When strontium vacancy migration in strontium tin arsenide (Sr5Sn2As6) (space group Pbam) (ion charge: 2, path: the easiest) is calculated with HSE06 on a learned potential's paths, the migration barrier E_m is 0.58 eV.
When diffusion of interstitial molybdenum in tetragonal stannous oxide (space group P4/nmm) (2+ charge state, unpaired electrons: 2) is calculated with r2SCAN meta-GGA (remark: The search reached its limit of time before it had tried every likely hop, so a lower path is likelier than usual), the barrier to migration along the (0 0 1) plane is 1.60 eV.
We ran HSE06 hybrid DFT on Cl migration by the interstitial mechanism in GaSb (zinc-blende, charge -1) (remark: not checked against measurements) and found that its ΔE_m for three-dimensional migration is 1.09 eV.
When diffusion of interstitial molybdenum in corundum aluminium oxide (space group R-3c) (3+ charge state, unpaired electrons: 3) is calculated with HSE06 hybrid DFT (remark: 1 of the search's elastic bands or relaxations gave no result, which could hide a lower path), the E_mig along [0 0 1] is 3.74 eV.
We ran r2SCAN+rVV10 on a learned potential's paths on diffusion of interstitial silver in Al3AgAs2Te2 (space group P-4m2) (ion charge: 1, path: the easiest) and found that its migration barrier E_m is 0.08 eV.
We ran r2SCAN on a learned potential's paths on diffusion of interstitial titanium in TiGeO4 (space group I-4m2) (ion charge: 4, path: the easiest) and found that its migration barrier E_m is 1.90 eV.
We ran RPA+ on r2SCAN's orbitals on strontium vacancy migration in tetragonal strontium titanium oxide (2- charge state) (remark: In 80 sites r2SCAN's value is 4.28 eV, so it may not be converged with the cell's size; not checked against measurements) and found that its activation energy for one hop over the second-shortest distance (3.91 Å) is 4.17 eV.
When diffusion of interstitial oxygen in zincblende zinc telluride (neutral charge state) is calculated with RPA+ on r2SCAN's orbitals (remark: this method missed its lab check), the ΔE_m for three-dimensional migration is 0.94 eV.
When diffusion of interstitial tungsten in ordered ferroelectric Hf0.5Zr0.5O2 (space group Pc) (2+ charge state) is calculated with HSE06 hybrid DFT, the E_mig along [0 0 1] is 3.04 eV.
When vacancy-assisted diffusion of substitutional silicon on tin sites in rutile stannic oxide (4- charge state) is calculated with RPA+ on HSE06's orbitals (remark: r2SCAN's value in the smaller cell, where this and the later corrections are taken, differs from the larger cell's by 0.28 eV; this method missed its lab check), the migration energy E_m parallel to [0 0 1] is 2.19 eV.
We ran HSE06 hybrid DFT on vacancy-assisted diffusion of substitutional selenium on arsenic sites in ordered zincblende In0.5Ga0.5As (2+ charge state) (remark: The guest and the vacancy have formal charges of one sign, so they may repel, and be kept together only by the definition; this method missed its lab check) and found that its hopping barrier within the (0 0 1) plane is 2.54 eV.
When Mg migration by the interstitial mechanism in MgZn3Se4 (space group P-43m) (charge: 2, path: the easiest) is calculated with HSE06 on a learned potential's paths, the migration barrier E_m is 0.81 eV.
When diffusion of interstitial hydrogen in bulk 2H-tungsten diselenide (space group P6_3/mmc) (1+ charge state) is calculated with HSE06 hybrid DFT, the barrier to migration along the (0 0 1) plane is 1.05 eV.
We ran r2SCAN+rVV10 on a learned potential's paths on P migration by the interstitial mechanism in monoclinic GeP (space group C2/m) (path: the easiest) and found that its migration barrier E_m is 0.36 eV.
We ran r2SCAN on a learned potential's paths on Ba migration by the vacancy mechanism in Ba4PtO6 (space group R-3c) (charge: 2, path: the easiest) and found that its migration barrier E_m is 1.32 eV.
When Fe migration by the interstitial mechanism in BeO (wurtzite, charge 0, unpaired electrons: 2) is calculated with HSE06 hybrid DFT (remark: this method missed its lab check), the hopping barrier within the (0 0 1) plane is 0.65 eV.